gas-phase dissociative electron attachment e⁻ + TeCl(NEt2) → TeCl + NEt2⁻
functional: B2GP-PLYP-D3(BJ)//ωB97X-D3(BJ)
remark: not checked against measurements
thermochemical threshold at 0 K: 1.35 eV

gas-phase dissociative ionization e⁻ + Co(EtCp)(OH) → Co(OH)⁺ + EtCp + 2 e⁻
functional: PBE0-D3(BJ)//ωB97X-D3(BJ)
remark: not checked against measurements
thermochemical threshold at 0 K: 11.38 eV

gas-phase dissociative ionization e⁻ + PdCp(NH2) → PdCp + NH2⁺ + 2 e⁻
functional: CCSD(T)//ωB97X-D3(BJ)
remark: not checked against measurements; some of this molecule's thresholds have a large triples correction; a structure keeps a stray imaginary mode
thermochemical threshold at 0 K: 13.62 eV

gas-phase dissociative ionization e⁻ + Ti(OMe)3(SMe) → Ti(OMe)3 + SMe⁺ (rearranged) + 2 e⁻
functional: r2SCAN-D4//ωB97X-D3(BJ)
remark: not checked against measurements
thermochemical threshold at 0 K: 11.04 eV

gas-phase dissociative ionization e⁻ + Mo(CO)5(NMe3) → Mo(CO)4(NMe3)⁺ (rearranged) + CO + 2 e⁻
functional: B2GP-PLYP-D3(BJ)//ωB97X-D3(BJ)
remark: not checked against measurements
thermochemical threshold at 0 K: 8.90 eV

gas-phase dissociative ionization e⁻ + AsMe2(NHtBu) → AsMe(NHtBu)⁺ + CH3 + 2 e⁻
functional: ωB97M-V//ωB97X-D3(BJ)
remark: not checked against measurements
thermochemical threshold at 0 K: 8.92 eV

gas-phase dissociative electron attachment e⁻ + TeH(NHtBu) → Te(NHtBu)⁻ + H
functional: CCSD(T)//ωB97X-D3(BJ)
remark: not checked against measurements
thermochemical threshold at 0 K: 0.93 eV

gas-phase dissociative ionization e⁻ + TeCl(OSiMe3) → TeCl⁺ + OSiMe3 + 2 e⁻
functional: ωB97M-V//ωB97X-D3(BJ)
remark: not checked against measurements
thermochemical threshold at 0 K: 11.68 eV

the gas-phase dissociative electron attachment e⁻ + ScCp2Br → ScCp2 + Br⁻
functional: r2SCAN-D4//ωB97X-D3(BJ)
remark: not checked against measurements
thermochemical threshold at 0 K: 1.11 eV

gas-phase dissociative ionization e⁻ + InCl2(iPr-amd) → InCl2⁺ + iPr-amd + 2 e⁻, iPr-amd: N,N'-diisopropylacetamidinato
functional: ωB97M-V//ωB97X-D3(BJ)
remark: not checked against measurements
thermochemical threshold at 0 K: 11.78 eV

gas-phase dissociative ionization e⁻ + Cu(MeCp)2 → Cu(MeCp) + MeCp⁺ + 2 e⁻
functional: PBE0-D3(BJ)//ωB97X-D3(BJ)
remark: not checked against measurements; a ground state's spin is unsure
thermochemical threshold at 0 K: 10.11 eV

gas-phase dissociative electron attachment e⁻ + Cu(MeCp)2 → Cu(MeCp) + MeCp⁻
functional: PBE0-D3(BJ)//ωB97X-D3(BJ)
remark: not checked against measurements
thermochemical threshold at 0 K: 0.66 eV

gas-phase dissociative ionization e⁻ + V(SMe)4 → V(SMe)3⁺ (rearranged) + SMe + 2 e⁻
functional: r2SCAN-D4//ωB97X-D3(BJ)
remark: not checked against measurements
thermochemical threshold at 0 K: 9.82 eV

gas-phase dissociative electron attachment e⁻ + MoCl2(NCMe)2 → MoCl(NCMe)2 + Cl⁻, NCMe: acetonitrile
functional: ωB97M-V//ωB97X-D3(BJ)
remark: not checked against measurements
thermochemical threshold at 0 K: -0.34 eV

Cl atom loss on electron ionization of gaseous Nb(CF₃)Cl₄ leaving a rearranged Nb(CF₃)Cl₃⁺ cation and 2 free electrons
functional: B2GP-PLYP-D3(BJ)//ωB97X-D3(BJ)
remark: not checked against measurements
thermochemical threshold at 0 K: 11.22 eV

the gas-phase ion-pair formation e⁻ + Pt(CO)3(SMe2) → Pt(CO)2(SMe2)⁻ + CO⁺ + e⁻
functional: PBE0-D3(BJ)//ωB97X-D3(BJ)
remark: not checked against measurements
thermochemical threshold at 0 K: 14.24 eV

gas-phase ion-pair formation e⁻ + FeCpMe(CO)2 → FeMe(CO)2⁺ + Cp⁻ + e⁻
functional: B2GP-PLYP-D3(BJ)//ωB97X-D3(BJ)
remark: not checked against measurements; a ground state's spin is unsure
thermochemical threshold at 0 K: 9.95 eV

gas-phase dissociative electron attachment e⁻ + SbCl3(SMe2) → SbCl2(SMe2) + Cl⁻
functional: CCSD(T)//ωB97X-D3(BJ)
remark: not checked against measurements
thermochemical threshold at 0 K: -0.11 eV

gas-phase dissociative electron attachment e⁻ + YCl2(NEt2) → YCl(NEt2) + Cl⁻
functional: PBE0-D3(BJ)//ωB97X-D3(BJ)
remark: not checked against measurements
thermochemical threshold at 0 K: 1.78 eV

gas-phase dissociative electron attachment e⁻ + LaPhCl2 → LaPhCl + Cl⁻
functional: PBE0-D3(BJ)//ωB97X-D3(BJ)
remark: not checked against measurements
thermochemical threshold at 0 K: 1.76 eV

gas-phase loss of neutral bis(trimethylsilyl)amido from GaH₂(hmds) on electron-impact ionization, giving GaH₂⁺ and 2 e⁻, hmds: bis(trimethylsilyl)amido
functional: PBE0-D3(BJ)//ωB97X-D3(BJ)
remark: not checked against measurements
thermochemical threshold at 0 K: 11.01 eV

gas-phase dissociative ionization e⁻ + LaCp2H → LaCpH + Cp⁺ + 2 e⁻
functional: B2GP-PLYP-D3(BJ)//ωB97X-D3(BJ)
remark: not checked against measurements
thermochemical threshold at 0 K: 12.74 eV

gas-phase dissociative ionization e⁻ + CoCp(C2Me2)(CO) → Co(C2Me2)(CO)⁺ + Cp + 2 e⁻, C2Me2: 2-butyne
functional: B2GP-PLYP-D3(BJ)//ωB97X-D3(BJ)
remark: not checked against measurements
thermochemical threshold at 0 K: 10.17 eV

gas-phase dissociative ionization e⁻ + BMe3(NHMe2) → BMe3⁺ + HNMe2 + 2 e⁻
functional: B2GP-PLYP-D3(BJ)//ωB97X-D3(BJ)
remark: not checked against measurements
thermochemical threshold at 0 K: 10.52 eV